DFT results

## triclinic Nb3MoTe6OF23 in P1
r2SCAN+rVV10 results
bulk modulus B: 18 GPa

## cubic tin silicide (SnSi7) in P-43m
DFT (r2SCAN) results
bulk modulus B: 87 GPa

## monoclinic europium zinc antimonide (Eu3Zn2Sb4) in C2/m
r2SCAN+rVV10 results
bulk modulus B: 46 GPa

## rhombohedral Nd3SbSe3 in R3c
DFT (r2SCAN) results
bulk modulus B: 63 GPa

## orthorhombic PbCd5O4(BO3)2 in Pnma
DFT (r2SCAN) results
bulk modulus B: 132 GPa

## rhombohedral ScSb2Te2 in R-3m
r2SCAN+rVV10 results
bulk modulus B: 37 GPa

## monoclinic CsRbCa2HfNb2O10 in P2_1
DFT (r2SCAN) results
bulk modulus B: 64 GPa

## Pd3Au6Sn in Cmmm
r2SCAN+rVV10 results
bulk modulus B: 169 GPa